alpha-Ta$_2$C by r2SCAN+rVV10 => work of adhesion W$_{ad}$ on MgO(001) (r2SCAN+rVV10) 1.25 J/m^2, interface energy γ$_{int}$ on MgO(001) from r²SCAN+rVV10 3.03 J/m^2, wetting ratio W$_{ad}$/2γ with MgO(001) (r²SCAN+rVV10) 0.21
hexagonal VB$_2$ by r2SCAN+rVV10 => work of adhesion W$_{ad}$ on MgO(001) (r2SCAN+rVV10) 2.04 J/m^2, wetting ratio W$_{ad}$/2γ with MgO(001) (r²SCAN+rVV10) 0.31
FeCo4Ni7 (space group P-1) by r2SCAN+rVV10 => work of adhesion W$_{ad}$ on MgO(001) (r2SCAN+rVV10) 1.78 J/m^2, wetting ratio W$_{ad}$/2γ with MgO(001) (r²SCAN+rVV10) 0.29
tetragonal Al$_{2}$BiSb (space group I$\bar{4}$2d, #122) by r2SCAN+rVV10 => work of adhesion W$_{ad}$ on MgO(001) (r2SCAN+rVV10) 0.26 J/m^2, interface energy γ$_{int}$ on MgO(001) from r²SCAN+rVV10 1.67 J/m^2, wetting ratio W$_{ad}$/2γ with MgO(001) (r²SCAN+rVV10) 0.20
SbTe (space group P$\bar{3}$m1) by r2SCAN+rVV10 => work of adhesion W$_{ad}$ on MgO(001) (r2SCAN+rVV10) 0.31 J/m^2, interface energy γ$_{int}$ on MgO(001) from r²SCAN+rVV10 1.12 J/m^2
Rh2HfSi (space group Cmcm), partner: MgO(001), face: (0 2 1) by r2SCAN+rVV10 => work of adhesion W$_{ad}$ on MgO(001) (r2SCAN+rVV10) 1.32 J/m^2, wetting ratio W$_{ad}$/2γ with MgO(001) (r²SCAN+rVV10) 0.26, interface energy γ$_{int}$ on MgO(001) from r²SCAN+rVV10 2.44 J/m^2